DFT results

With DFT (r2SCAN), we obtain for YbRh₆As₄ (P6̄m2) a mean Bader basin volume (Yb) of 14.8 Å³, a mean Bader basin volume (Rh) of 15.8 Å³ and a mean Bader basin volume (As) of 15.1 Å³. With r2SCAN+U, we obtain for VH₂P₃O₁₀ (P2₁/c) an elastic constant (C46) of -5.8 GPa. With DFT (r2SCAN), we obtain for AgAuP₄ (Cmmm) a states at Fermi level with spin-orbit coupling of 0.24 per eV per atom. Calculations on titanium(IV) carbonate (P2₁/c) with DFT (r2SCAN) yield an electron mass (along b) of 0.87 m_e, an electron mass (at 7° from the normal to the bc plane) of 0.87 m_e and an electron mass (at 7° from c) of 1.7 m_e. Calculations on Li₂ZrGeS₄ (P2/m) with DFT (r2SCAN) yield a mean Bader basin volume (Li) of 3.8 Å³, a mean Bader basin volume (Zr) of 12.6 Å³, a mean Bader basin volume (Ge) of 15.2 Å³ and a mean Bader basin volume (S) of 28.1 Å³. Calculations on Sn₃Te₂S (C2/c) with r2SCAN+rVV10 yield an interband ε2 (0.5 eV) of 7.7, an interband ε2 (0.75 eV) of 17, an interband ε2 (1 eV) of 26, an interband ε2 (1.25 eV) of 38, an interband ε2 (1.5 eV) of 45 and an interband ε2 (2 eV) of 44. With DFT (r2SCAN), we obtain for Zr₃Zn₂Al (P4/mmm) a states at the Fermi level per eV per atom of its element (Zr 4d) of 1.07, a states at the Fermi level per eV per atom of its element (Zn 3d) of 0.012 and a states at the Fermi level per eV per atom of its element (Al 3p) of 0.16. With DFT (r2SCAN), we obtain for LaCrMnC₂ (I4̄m2) a mean Bader charge (La) of 1.52 e, a mean Bader charge (Cr) of 1.01 e, a mean Bader charge (Mn) of 0.75 e and a mean Bader charge (C) of -1.64 e. With DFT (r2SCAN), we obtain for TiTaSb (I4/mmm) a plasma frequency of 2.68 eV, a rms Fermi velocity of 3.17 ×10⁵ m/s, a resistivity times mean free path of 23.9 ×10⁻¹⁶ Ω m², a lowest plasma frequency of 1.57 eV, a highest plasma frequency of 3.09 eV and a resistivity times mean free path along best axis of 18.7 ×10⁻¹⁶ Ω m². Calculations on Hf₂Ti₄Al₃N₃ (C2/c) with DFT (r2SCAN) yield a states at Fermi level with spin-orbit coupling of 0.43 per eV per atom and a cohesive energy with spin-orbit coupling of 5.91 eV/atom. Calculations on TmMgGa (P6̄2m) with DFT (r2SCAN) yield a formation energy of -0.55 eV/atom. With r2SCAN+rVV10, we obtain for NaSrAs (P6̄2m) a mean Bader charge (Na) of 0.77 e, a mean Bader charge (Sr) of 1.37 e and a mean Bader charge (As) of -2.14 e. Calculations on In₂Bi (Fmmm) with r2SCAN+rVV10 yield a colour CIELAB (L*) of 93, a colour CIELAB (a*) of 0.00, a colour CIELAB (b*) of -2 and a colour CIELAB (C*) of 2. Calculations on Ni3Mn2V(PO4)6 (R3) with r2SCAN+U yield a calculated band gap of 0.00 eV. Calculations on C₇H₈N₂OS₂ (P1̄) with r2SCAN+rVV10 yield a formation energy of -0.03 eV/atom. Calculations on NiMn2S4 (Fd-3m) with DFT (r2SCAN) yield a log moment slope with log volume of 1.12 and a hydrostatic bulk modulus of 76.9 GPa. With r2SCAN+U, we obtain for BiCrIrO₆ (P4₂nm) a volume of 11.6 Å³/atom. Calculations on Ca₂Pd₂Al (Fdd2) with DFT (r2SCAN) yield a states at the Fermi level per eV per atom of its element (Ca 3d) of 0.30, a states at the Fermi level per eV per atom of its element (Pd 4d) of 0.15 and a states at the Fermi level per eV per atom of its element (Al 3p) of 0.92. Calculations on Ca₂Au₂Ga (Immm) with DFT (r2SCAN) yield a states at the Fermi level per eV per atom of its element (Ca 3d) of 0.34, a states at the Fermi level per eV per atom of its element (Au 5d) of 0.088, a states at the Fermi level per eV per atom of its element (Ga 4s) of 0.041 and a states at the Fermi level per eV per atom of its element (Ga 4p) of 0.92. Calculations on Ti₂Pd₃Pt (Cmmm) with DFT (r2SCAN) yield an electrons per atom (filled shells, Ti 3d) of 2.7, a band centre from the Fermi level (filled shells, Ti 3d) of -2.40 eV, an electrons per atom (filled shells, Pd 4d) of 9.2, a band centre from the Fermi level (filled shells, Pd 4d) of -3.72 eV, an electrons per atom (filled shells, Pt 5d) of 9.0 and a band centre from the Fermi level (filled shells, Pt 5d) of -3.89 eV. With DFT (r2SCAN), we obtain for Y2CuZn4Al3 (P-4m2) a plasma frequency of 5.18 eV, a rms Fermi velocity of 7.52 ×10⁵ m/s, a resistivity times mean free path of 14.4 ×10⁻¹⁶ Ω m², a lowest plasma frequency of 4.94 eV, a highest plasma frequency of 5.30 eV and a resistivity times mean free path along best axis of 13.5 ×10⁻¹⁶ Ω m². With hybrid DFT (HSE06), we obtain for copper aluminate (Cm) a calculated least direct gap of 0.81 eV. With DFT (r2SCAN), we obtain for Ti₅Al₂C₃ MAX phase a states at the Fermi level of 0.31 per eV per atom. With r2SCAN+rVV10, we obtain for 1T-titanium diselenide a width of hyperbolic range of 0.01 eV and a mean interband ε2 from 800 to 2500 nm of 15.